Calculated properties

Task: estimate the r2SCAN+rVV10 result for AlBiS$_{3}$ (P2$_{1}$/c).
Answer: square root of the per-axis mean-square displacement (MSD) of Bi at 298 K 0.116 Å, square root of the per-axis mean-square displacement (MSD) of Al at 298 K 0.108 Å and square root of the per-axis mean-square displacement (MSD) of S at 298 K 0.112 Å

Q: What does DFT-r2SCAN give for HO$_{5}$Rb$_{5}$Si (C2/m)?
A: The square root of the per-axis mean-square displacement (MSD) of Rb at 298 K is 0.138 Å, the square root of the per-axis mean-square displacement (MSD) of H at 298 K is 0.238 Å, the square root of the per-axis mean-square displacement (MSD) of Si at 298 K is 0.100 Å and the square root of the per-axis mean-square displacement (MSD) of O at 298 K is 0.135 Å.

Q: What does DFT-r2SCAN give for In$_{2}$O$_{5}$Ti (Pnma)?
A: The square root of the per-axis mean-square displacement (MSD) of In at 298 K is 0.069 Å, the square root of the per-axis mean-square displacement (MSD) of Ti at 298 K is 0.063 Å and the square root of the per-axis mean-square displacement (MSD) of O at 298 K is 0.080 Å.

Q: What does DFT-r2SCAN give for B$_{4}$BiGa$_{3}$O$_{12}$ (R32)?
A: The square root of the per-axis mean-square displacement (MSD) of Bi at 298 K is 0.075 Å, the square root of the per-axis mean-square displacement (MSD) of Ga at 298 K is 0.063 Å, the square root of the per-axis mean-square displacement (MSD) of B at 298 K is 0.068 Å and the square root of the per-axis mean-square displacement (MSD) of O at 298 K is 0.080 Å.

Task: estimate the DFT-r2SCAN result for C-type O$_{3}$Pr$_{2}$.
Answer: square root of the per-axis mean-square displacement (MSD) of Pr at 298 K 0.068 Å and square root of the per-axis mean-square displacement (MSD) of O at 298 K 0.082 Å

Task: estimate the DFT-r2SCAN result for GeKNaO$_{3}$ (Pna2$_{1}$).
Answer: square root of the per-axis mean-square displacement (MSD) of K at 298 K 0.134 Å, square root of the per-axis mean-square displacement (MSD) of Na at 298 K 0.112 Å, square root of the per-axis mean-square displacement (MSD) of Ge at 298 K 0.083 Å and square root of the per-axis mean-square displacement (MSD) of O at 298 K 0.115 Å

Q: What does DFT-r2SCAN give for MgS (R3m)?
A: The square root of the per-axis mean-square displacement (MSD) of Mg at 298 K is 0.112 Å and the square root of the per-axis mean-square displacement (MSD) of S at 298 K is 0.105 Å.

Task: estimate the r2SCAN+U result for Cl$_{2}$NiO$_{6}$Se$_{2}$Sr$_{2}$ (P2$_{1}$/c).
Answer: square root of the per-axis mean-square displacement (MSD) of Sr at 298 K 0.107 Å, square root of the per-axis mean-square displacement (MSD) of Ni at 298 K 0.089 Å, square root of the per-axis mean-square displacement (MSD) of Se at 298 K 0.089 Å, square root of the per-axis mean-square displacement (MSD) of Cl at 298 K 0.121 Å and square root of the per-axis mean-square displacement (MSD) of O at 298 K 0.112 Å

Q: What does r2SCAN+U give for SrMnTeO6 (P312)?
A: The square root of the per-axis mean-square displacement (MSD) of Sr at 298 K is 0.086 Å, the square root of the per-axis mean-square displacement (MSD) of Mn at 298 K is 0.066 Å, the square root of the per-axis mean-square displacement (MSD) of Te at 298 K is 0.063 Å and the square root of the per-axis mean-square displacement (MSD) of O at 298 K is 0.086 Å.

Q: What does DFT-r2SCAN give for dravite tourmaline Al$_{6}$B$_{3}$H$_{4}$Mg$_{3}$NaO$_{31}$Si$_{6}$?
A: The square root of the per-axis mean-square displacement (MSD) of Na at 298 K is 0.133 Å, the square root of the per-axis mean-square displacement (MSD) of Mg at 298 K is 0.072 Å, the square root of the per-axis mean-square displacement (MSD) of Al at 298 K is 0.061 Å, the square root of the per-axis mean-square displacement (MSD) of H at 298 K is 0.175 Å, the square root of the per-axis mean-square displacement (MSD) of Si at 298 K is 0.057 Å and the square root of the per-axis mean-square displacement (MSD) of B at 298 K is 0.065 Å.

Q: What does DFT-r2SCAN give for Be$_{22}$Tc (Fd$\bar{3}$m)?
A: The square root of the per-axis mean-square displacement (MSD) of Tc at 298 K is 0.047 Å and the square root of the per-axis mean-square displacement (MSD) of Be at 298 K is 0.077 Å.

Q: What does r2SCAN+rVV10 give for K$_{5}$Te$_{3}$ (I4/m)?
A: The square root of the per-axis mean-square displacement (MSD) of K at 298 K is 0.161 Å and the square root of the per-axis mean-square displacement (MSD) of Te at 298 K is 0.141 Å.

Task: estimate the DFT-r2SCAN result for B$_{2}$FeMo$_{2}$ (P4/mbm).
Answer: square root of the per-axis mean-square displacement (MSD) of Mo at 298 K 0.047 Å, square root of the per-axis mean-square displacement (MSD) of Fe at 298 K 0.057 Å and square root of the per-axis mean-square displacement (MSD) of B at 298 K 0.063 Å

Task: estimate the DFT-r2SCAN result for CaGa$_{2}$O$_{4}$ (Pna2$_{1}$).
Answer: square root of the per-axis mean-square displacement (MSD) of Ca at 298 K 0.093 Å, square root of the per-axis mean-square displacement (MSD) of Ga at 298 K 0.079 Å and square root of the per-axis mean-square displacement (MSD) of O at 298 K 0.098 Å

Q: What does DFT-r2SCAN give for P$_{2}$Ru$_{2}$Sr (I4/mmm)?
A: The square root of the per-axis mean-square displacement (MSD) of Sr at 298 K is 0.096 Å, the square root of the per-axis mean-square displacement (MSD) of Ru at 298 K is 0.070 Å and the square root of the per-axis mean-square displacement (MSD) of P at 298 K is 0.076 Å.

Q: What does DFT-r2SCAN give for O$_{12}$P$_{3}$Ti$_{2}$ (R$\bar{3}$c)?
A: The square root of the per-axis mean-square displacement (MSD) of Ti at 298 K is 0.077 Å, the square root of the per-axis mean-square displacement (MSD) of P at 298 K is 0.076 Å and the square root of the per-axis mean-square displacement (MSD) of O at 298 K is 0.116 Å.

Q: What does r2SCAN+U give for Ca$_{2}$O$_{6}$TaW (P2$_{1}$/c)?
A: The square root of the per-axis mean-square displacement (MSD) of Ca at 298 K is 0.083 Å, the square root of the per-axis mean-square displacement (MSD) of Ta at 298 K is 0.054 Å, the square root of the per-axis mean-square displacement (MSD) of W at 298 K is 0.052 Å and the square root of the per-axis mean-square displacement (MSD) of O at 298 K is 0.082 Å.

Task: estimate the DFT-r2SCAN result for ordered Sc$_{1.5}$Al$_{0.5}$N (P6$_{3}$/mmc).
Answer: square root of the per-axis mean-square displacement (MSD) of Sc at 298 K 0.060 Å, square root of the per-axis mean-square displacement (MSD) of Al at 298 K 0.115 Å and square root of the per-axis mean-square displacement (MSD) of N at 298 K 0.065 Å

Task: estimate the r2SCAN+rVV10 result for vacancy-ordered double perovskite Cl$_{6}$Rb$_{2}$Zr (Fm$\bar{3}$m).
Answer: square root of the per-axis mean-square displacement (MSD) of Rb at 298 K 0.181 Å, square root of the per-axis mean-square displacement (MSD) of Zr at 298 K 0.132 Å and square root of the per-axis mean-square displacement (MSD) of Cl at 298 K 0.179 Å

Task: estimate the DFT-r2SCAN result for BrClEu$_{2}$F$_{2}$ (P4mm).
Answer: square root of the per-axis mean-square displacement (MSD) of Eu at 298 K 0.098 Å, square root of the per-axis mean-square displacement (MSD) of Br at 298 K 0.107 Å, square root of the per-axis mean-square displacement (MSD) of Cl at 298 K 0.119 Å and square root of the per-axis mean-square displacement (MSD) of F at 298 K 0.107 Å

Q: What does DFT-r2SCAN give for α-Ta5Si3 (I4/mcm)?
A: The square root of the per-axis mean-square displacement (MSD) of Ta at 298 K is 0.052 Å and the square root of the per-axis mean-square displacement (MSD) of Si at 298 K is 0.057 Å.

Q: What does r2SCAN+rVV10 give for SrMgTe2 (R-3m)?
A: The square root of the per-axis mean-square displacement (MSD) of Sr at 298 K is 0.110 Å, the square root of the per-axis mean-square displacement (MSD) of Mg at 298 K is 0.132 Å and the square root of the per-axis mean-square displacement (MSD) of Te at 298 K is 0.103 Å.

Task: estimate the DFT-r2SCAN result for B$_{2}$BaS$_{6}$ (Cmce).
Answer: square root of the per-axis mean-square displacement (MSD) of Ba at 298 K 0.153 Å, square root of the per-axis mean-square displacement (MSD) of B at 298 K 0.110 Å and square root of the per-axis mean-square displacement (MSD) of S at 298 K 0.117 Å

Q: What does r2SCAN+U give for AlO$_{6}$VY$_{2}$ (P2$_{1}$/c)?
A: The square root of the per-axis mean-square displacement (MSD) of Y at 298 K is 0.064 Å, the square root of the per-axis mean-square displacement (MSD) of Al at 298 K is 0.058 Å, the square root of the per-axis mean-square displacement (MSD) of V at 298 K is 0.054 Å and the square root of the per-axis mean-square displacement (MSD) of O at 298 K is 0.070 Å.